DFT results

neutral C atom interacting with a neutral Sb atom in vacuum, lowest-energy electronic solution found, vs. two non-interacting atoms / scalar-relativistic CCSD(T) (remark: not checked against measurements) / interatomic potential energy U(r) at r = 0.2 Å: 5879.6 eV / interatomic potential energy U(r) at r = 0.25 Å: 3665.8 eV / interatomic potential energy U(r) at r = 0.3 Å: 2406.9 eV / interatomic potential energy U(r) at r = 0.35 Å: 1663.6 eV / interatomic potential energy U(r) at r = 0.4 Å: 1200.5 eV / interatomic potential energy U(r) at r = 0.45 Å: 887.5 eV
single K atom on a pristine graphene monolayer without a substrate, in its adsorbed configuration / r2SCAN+rVV10 / QB(K): 0.91 e / closest K–C distance: 2.95 Å
gas-phase dissociative ionization e⁻ + MoCp2Br → MoCpBr⁺ + Cp + 2 e⁻ / ωB97M-V//ωB97X-D3(BJ) (remark: not checked against measurements) / thermodynamic energy threshold E_thr at 0 K: 10.30 eV
aluminum arsenide (AlAs) (F-43m, No. 216), As substituting for Al at an intrinsic stacking fault (ISF) on (111), q = 0 / PBEsol on r2SCAN geometries (remark: not checked against measurements) / E_seg at the site nearest the fault plane, negative for binding: -0.150 eV
solute Si(NH2)2(OH)-NHSiH3 in liquid H2O, prior to attack on the bond marked by the dash / ωB97M-V/SMD//B3LYP-D4 / Wiberg bond index of the Si–N bond to the leaving group: 0.75 / IAO atomic charge at the Si centre: 1.80 e / leaving-nitrogen IAO charge: -1.21 e / E_HOMO: -9.376 eV / energy of the lowest unoccupied molecular orbital (which may be diffuse): 0.776 eV
Al/Ni-terminated NiAl(110) slab with adsorbed Al(iPr-amd)(CH3), iPr-amd: N,N'-diisopropylacetamidinate / rev-vdW-DF2 (remark: this method missed its lab check) / ΔE_form (ref. Al(s), CH4(g), NH3(g), H2(g)): 4.67 eV
bare monoclinic HfO2(001), C atom (in C5H7O2; bonded to 3 H and C; one of 2 alike) of reacted acetylacetone (enol) (split into C5H7O2 (on Hf) and H (on O)), coverage 0.95 per nm² / PBEsol ΔSCF on r2SCAN+rVV10 geometries (remark: not checked against measurements; the surface is metastable, as it has a lower form; other products may be lower) / C 1s binding energy shift relative to C bonded to 3 H and C in gas-phase Hacac (1.50 Å from its heavy neighbor): 0.03 eV
diamond cubic Si (Fd-3m), B on Si's site next to Zn on Si's site, charge 0, spin 1/2, about Cs symmetry, nucleus: Si with 3 Si at 2.32 to 2.36 Å and 1 Zn at 2.42 Å, with the most spin, mean of 2 alike / DD-PBE0 on HSE06 geometries (remark: the ground state is unsure; probably depends on the cell's size) / Voronoi atomic spin population ρ: 0.130 electrons
reaction Ir(acac)(CO)2* + O* → Ir(CH3C(O)CC(CH3)O)(CO)2* + OH* on Ir(111) precovered with 7.4 O per nm², 1.61 nm² cell, acac: acetylacetonate / optB88-vdW//rev-vdW-DF2 (remark: the same calculation in rev-vdW-DF2 missed its lab check on clean surfaces' barriers; the clean surface's cell may differ in width) / ΔETS relative to the clean surface (gas-phase reference for both): 2.40 eV
cubic boron arsenide (F-43m, No. 216), H in an interstitial position, minimum-energy configuration at every charge state / HSE06 (remark: not checked against measurements) / lowest eigenvalue of the elastic dipole tensor in charge state -1, with the Fermi level at the VBM (positive for lattice expansion): 3.4 eV / elastic dipole tensor, middle principal component, q = -1, EF at VBM, positive if the defect expands the lattice: 3.4 eV / highest principal component of the elastic dipole tensor, P_max (charge state -1, Fermi level at the valence band maximum, positive for expansion of the host): 10.6 eV
180° domain boundary on (11-20) in wurtzite AlN, armchair IDB, ε11 = ε22 = +2% (3 = polar axis) / r2SCAN+rVV10 / d_mean(Al) inside a domain: 1.908 Å / d_mean(Al) at the domain wall: 1.904 Å / mean Al bond length at the transition state for domain-wall motion: 1.914 Å
subsurface F interstitial in Al3Sc(111) (Al/Sc termination), least tightly bound of 4 adsorbed F per cell (4.6 per nm²), incorporated at its most favorable site up to 2.15 Å into the slab, with the others kept on the surface / RPBE on rescaled rev-vdW-DF2 geometries (remark: the same calculation in rev-vdW-DF2 missed its lab check on pure metals; metastable, as a structure with another adatom moved lies lower) / E_rel with respect to F_ads: 1.44 eV
reaction IrCp(CO)* → Ir(CO)* + (Cp)* on Si-terminated IrSi(011) (axes b < a < c) / r2SCAN+rVV10//rev-vdW-DF2 (remark: the same calculation in rev-vdW-DF2 missed its lab check) / Ea from the adsorbed reactant: 0.23 eV
pristine RuAl (110) facet, surface Al atom (bonded to 6 Ru and 4 Al, and to Ga of the adsorbate; 0.1 Å below the adsorbate-free surface's top heavy atom) beside intact adsorbed GaMe3, areal coverage of 1.00 per square nanometer / PBEsol ΔSCF on r2SCAN+rVV10 geometries (remark: its lab check passed, but had no case like this; at best metastable, as a reacted form is lower) / ΔBE(Al 2p3/2) vs. the substrate peak: 0.20 eV
gaseous As(tBu), name: (tert-butyl)arsenic / binary-encounter-Bethe (BEB) theory on Hartree-Fock orbitals with an ωB97M-V threshold (remark: not checked against measurements) / peak total electron-impact ionisation cross-section: 14.9 Å² / E(σ_max) for electron-impact ionization: 68 eV
amorphous In-Zn oxide (In:Zn = 1:3), O atom (of a hydroxyl; neighbours Zn at 1.97 Å (which has 4 O), Zn at 2.07 Å (4 O), Zn at 2.15 Å (4 O); H at 1.006 Å; 1.01 Å from the defect) at interstitial H (charge +1; as a hydroxyl; nearest metals Zn at 2.4 Å, Zn at 2.5 Å, Zn at 2.6 Å, In at 2.7 Å and Zn at 2.8 Å) / r²SCAN (remark: such values missed their lab check; a learned potential made the glass; includes a lasting rearrangement of the glass) / ¹⁷O quadrupole coupling constant (C_Q): -4.21 MHz / asymmetry parameter η of the electric field gradient tensor: 0.38